{"compound": "orthorhombic ScAlN2", "space_group": "Pmc2_1, no. 26", "system": "n-type conduction", "method": "r2SCAN with spin–orbit coupling", "Seebeck coefficient S at T = 600 K and doping concentration 1e+18 cm⁻³ [uV/K]": -733, "Seebeck coefficient S at T = 600 K and doping concentration 1e+19 cm⁻³ [uV/K]": -535, "Seebeck coefficient S at T = 600 K and doping concentration 1e+20 cm⁻³ [uV/K]": -339, "Seebeck coefficient S at T = 600 K and doping concentration 1e+21 cm⁻³ [uV/K]": -158}
{"compound": "tetragonal InVO4 (indium vanadate)", "space_group": "I4_1/amd, no. 141", "system": "p-type carriers", "method": "HSE06 with spin–orbit coupling", "Seebeck coefficient S at T = 600 K and doping concentration 1e+18 cm⁻³ [uV/K]": 763, "Seebeck coefficient S at T = 600 K and doping concentration 1e+19 cm⁻³ [uV/K]": 565, "Seebeck coefficient S at T = 600 K and doping concentration 1e+20 cm⁻³ [uV/K]": 368, "Seebeck coefficient S at T = 600 K and doping concentration 1e+21 cm⁻³ [uV/K]": 181}
{"compound": "CsZn2(BO3)Cl2", "space_group": "R32", "system": "holes", "method": "r2SCAN with spin–orbit coupling", "Seebeck coefficient S at T = 600 K and doping concentration 1e+18 cm⁻³ [uV/K]": 728, "Seebeck coefficient S at T = 600 K and doping concentration 1e+19 cm⁻³ [uV/K]": 530, "Seebeck coefficient S at T = 600 K and doping concentration 1e+20 cm⁻³ [uV/K]": 331, "Seebeck coefficient S at T = 600 K and doping concentration 1e+21 cm⁻³ [uV/K]": 135}
{"compound": "hexagonal MoS2 (molybdenum disulphide)", "space_group": "P-6m2, no. 187", "system": "p-type carriers", "method": "r2SCAN with spin–orbit coupling", "Seebeck coefficient S at T = 600 K and doping concentration 1e+18 cm⁻³ [uV/K]": 588, "Seebeck coefficient S at T = 600 K and doping concentration 1e+19 cm⁻³ [uV/K]": 391, "Seebeck coefficient S at T = 600 K and doping concentration 1e+20 cm⁻³ [uV/K]": 201, "Seebeck coefficient S at T = 600 K and doping concentration 1e+21 cm⁻³ [uV/K]": 76}
{"compound": "orthorhombic Rb2LiAlBi2", "space_group": "Ibam, no. 72", "system": "n-type conduction", "method": "r2SCAN with spin–orbit coupling", "remark": "The undoped crystal's own electrons and holes change the coefficient by 10 μV/K or more up to 10¹⁸ per cm³ at 600 K and up to 10¹⁹ at 900 K, and the second set's often at heavier doping and lower temperature too. Those values hang on the gap, and on giving electrons and holes the same relaxation time. r2SCAN usually makes a gap too narrow. HSE06 gives these bands a gap of 0.55 eV", "Seebeck coefficient S at T = 600 K and doping concentration 1e+18 cm⁻³ [uV/K]": -495, "Seebeck coefficient S at T = 600 K and doping concentration 1e+19 cm⁻³ [uV/K]": -342, "Seebeck coefficient S at T = 600 K and doping concentration 1e+20 cm⁻³ [uV/K]": -245, "Seebeck coefficient S at T = 600 K and doping concentration 1e+21 cm⁻³ [uV/K]": -124}
{"compound": "tetragonal Ca2GeB2O7", "space_group": "P-42_1m, no. 113", "system": "n-type conduction", "method": "r2SCAN with spin–orbit coupling", "Seebeck coefficient S at T = 600 K and doping concentration 1e+18 cm⁻³ [uV/K]": -521, "Seebeck coefficient S at T = 600 K and doping concentration 1e+19 cm⁻³ [uV/K]": -325, "Seebeck coefficient S at T = 600 K and doping concentration 1e+20 cm⁻³ [uV/K]": -146, "Seebeck coefficient S at T = 600 K and doping concentration 1e+21 cm⁻³ [uV/K]": -48}
{"compound": "tetragonal CaC2 (calcium carbide)", "space_group": "I4/mmm, no. 139", "system": "p-type carriers", "method": "r2SCAN with spin–orbit coupling", "Seebeck coefficient S at T = 600 K and doping concentration 1e+18 cm⁻³ [uV/K]": 729, "Seebeck coefficient S at T = 600 K and doping concentration 1e+19 cm⁻³ [uV/K]": 530, "Seebeck coefficient S at T = 600 K and doping concentration 1e+20 cm⁻³ [uV/K]": 333, "Seebeck coefficient S at T = 600 K and doping concentration 1e+21 cm⁻³ [uV/K]": 145}
{"compound": "orthorhombic AlNbO4 (aluminum niobate)", "space_group": "Pbcn, no. 60", "system": "p-type carriers", "method": "r2SCAN with spin–orbit coupling", "Seebeck coefficient S at T = 600 K and doping concentration 1e+18 cm⁻³ [uV/K]": 741, "Seebeck coefficient S at T = 600 K and doping concentration 1e+19 cm⁻³ [uV/K]": 543, "Seebeck coefficient S at T = 600 K and doping concentration 1e+20 cm⁻³ [uV/K]": 348, "Seebeck coefficient S at T = 600 K and doping concentration 1e+21 cm⁻³ [uV/K]": 172}
{"compound": "Ca3CoScO6", "space_group": "R-3c", "system": "holes", "method": "r2SCAN+U with spin–orbit coupling", "Seebeck coefficient S at T = 600 K and doping concentration 1e+18 cm⁻³ [uV/K]": 752, "Seebeck coefficient S at T = 600 K and doping concentration 1e+19 cm⁻³ [uV/K]": 554, "Seebeck coefficient S at T = 600 K and doping concentration 1e+20 cm⁻³ [uV/K]": 358, "Seebeck coefficient S at T = 600 K and doping concentration 1e+21 cm⁻³ [uV/K]": 181}
{"compound": "orthorhombic ScOCl (scandium oxychloride)", "space_group": "Pmmn, no. 59", "system": "n-type conduction", "method": "r2SCAN with spin–orbit coupling", "Seebeck coefficient S at T = 600 K and doping concentration 1e+18 cm⁻³ [uV/K]": -755, "Seebeck coefficient S at T = 600 K and doping concentration 1e+19 cm⁻³ [uV/K]": -557, "Seebeck coefficient S at T = 600 K and doping concentration 1e+20 cm⁻³ [uV/K]": -360, "Seebeck coefficient S at T = 600 K and doping concentration 1e+21 cm⁻³ [uV/K]": -181}
{"compound": "cubic Cd4Al6MoO16", "space_group": "I-43m, no. 217", "system": "n-type conduction", "method": "HSE06 with spin–orbit coupling", "Seebeck coefficient S at T = 600 K and doping concentration 1e+18 cm⁻³ [uV/K]": -498, "Seebeck coefficient S at T = 600 K and doping concentration 1e+19 cm⁻³ [uV/K]": -302, "Seebeck coefficient S at T = 600 K and doping concentration 1e+20 cm⁻³ [uV/K]": -127}
{"compound": "BaSi2O5", "space_group": "Pnma", "system": "electrons", "method": "HSE06 with spin–orbit coupling", "Seebeck coefficient S at T = 600 K and doping concentration 1e+18 cm⁻³ [uV/K]": -491, "Seebeck coefficient S at T = 600 K and doping concentration 1e+19 cm⁻³ [uV/K]": -296, "Seebeck coefficient S at T = 600 K and doping concentration 1e+20 cm⁻³ [uV/K]": -124}
{"compound": "monoclinic SiAs", "space_group": "C2/m", "system": "holes", "method": "r2SCAN with spin–orbit coupling", "remark": "The undoped crystal's own electrons and holes change the coefficient by 10 μV/K or more up to 10¹⁸ per cm³ at 900 K, and the second set's often at heavier doping and lower temperature too. Those values hang on the gap, and on giving electrons and holes the same relaxation time. r2SCAN usually makes a gap too narrow. HSE06 gives these bands a gap of 1.51 eV", "Seebeck coefficient S at T = 600 K and doping concentration 1e+18 cm⁻³ [uV/K]": 601, "Seebeck coefficient S at T = 600 K and doping concentration 1e+19 cm⁻³ [uV/K]": 403, "Seebeck coefficient S at T = 600 K and doping concentration 1e+20 cm⁻³ [uV/K]": 202, "Seebeck coefficient S at T = 600 K and doping concentration 1e+21 cm⁻³ [uV/K]": 37}
{"compound": "BaCrO4", "space_group": "Pnma", "system": "holes", "method": "r2SCAN with spin–orbit coupling", "remark": "The holes are so heavy that they may hop rather than move in bands, which the calculation assumes", "Seebeck coefficient S at T = 600 K and doping concentration 1e+18 cm⁻³ [uV/K]": 823, "Seebeck coefficient S at T = 600 K and doping concentration 1e+19 cm⁻³ [uV/K]": 625, "Seebeck coefficient S at T = 600 K and doping concentration 1e+20 cm⁻³ [uV/K]": 427, "Seebeck coefficient S at T = 600 K and doping concentration 1e+21 cm⁻³ [uV/K]": 234}
{"compound": "La2HfO5", "space_group": "C2/c", "system": "holes", "method": "HSE06 with spin–orbit coupling", "Seebeck coefficient S at T = 600 K and doping concentration 1e+18 cm⁻³ [uV/K]": 790, "Seebeck coefficient S at T = 600 K and doping concentration 1e+19 cm⁻³ [uV/K]": 592, "Seebeck coefficient S at T = 600 K and doping concentration 1e+20 cm⁻³ [uV/K]": 393, "Seebeck coefficient S at T = 600 K and doping concentration 1e+21 cm⁻³ [uV/K]": 196}
{"compound": "monoclinic LiH3As2O7", "space_group": "C2/m, no. 12", "system": "n-type conduction", "method": "r2SCAN with spin–orbit coupling", "Seebeck coefficient S at T = 600 K and doping concentration 1e+18 cm⁻³ [uV/K]": -507, "Seebeck coefficient S at T = 600 K and doping concentration 1e+19 cm⁻³ [uV/K]": -311, "Seebeck coefficient S at T = 600 K and doping concentration 1e+20 cm⁻³ [uV/K]": -135}